According to SCAN, the (110) facet of tetragonal SnPbTe<sub>2</sub> [P4/mmm, no. 123] (9.6 Å thick layer) has a VBM depth below vacuum of 4.20 eV.

At the PBE level, orthorhombic NiPdGeSi [Pmm2, no. 25] shows a ΔH<sub>f</sub> of -0.32 eV/atom.

According to HSE06@PBE, the (11-20) facet of trigonal AlIn<sub>2</sub>P<sub>2</sub>As [P3m1, no. 156] (4.2 Å thick layer) has a calculated smallest direct gap of 2.642 eV.

According to LDA, the (010) facet of orthorhombic MoW [Cmmm, no. 65] (6.7 Å thick layer) has a work function φ of 4.77 eV.

At the PBE level, a slab cut parallel to the (010) plane of FeCo (thickness ≈ 8 Å, indexed as {110} in the underlying cubic cell) shows a density of electronic states g(E) within roughly 0.2 eV on either side of the Fermi level of 0.928 states/eV per atom, a spin polarisation in the vicinity of the Fermi level of -67.07 % and a maximum atom-resolved spin moment of 2.835 μB.

At the PBE+D3(BJ) level, monoclinic SnGeSe<sub>4</sub> [C2/m, no. 12] shows a ΔH<sub>f</sub> of -0.24 eV/atom.

At the PBEsol level, triclinic Nb<sub>3</sub>TaO<sub>10</sub> [P1, no. 1] shows an average bond length from Ta to its 6 closest atoms of 1.998 Å.

At the PBE+D3(BJ) level, cubic Al<sub>4</sub>As<sub>3</sub>P [P-43m, no. 215] shows a ΔH<sub>f</sub> of -0.45 eV/atom.

At the PBE+D3(BJ) level, a neutral vacant Se site in trigonal Hf<sub>2</sub>S<sub>3</sub>Se [P3m1, no. 156] (supercell of 24 atoms) shows a mean radial shift ⟨Δr⟩ of the defect's first neighbours (negative if inward) of 0.039 Å and a largest displacement of a host atom of 0.039 Å.

At the PBEsol level, the (10-11) facet of hexagonal close-packed Re (10.5 Å thick layer) shows a mean nearest-neighbor separation of 2.649 Å, a slab thickness between the outermost nuclei of 8.599 Å and a closest atom–atom distance of 2.585 Å.

According to r²SCAN, a neutral interstitial O atom in orthorhombic ScYN<sub>2</sub> [Pmmn, no. 59] (supercell of 32 atoms) has a largest displacement of a host atom of 0.497 Å.

According to PBE, the (10-10) surface of wurtzite CdTe [P63mc] (8.1 Å film) has a surface energy of 0.17 J/m2.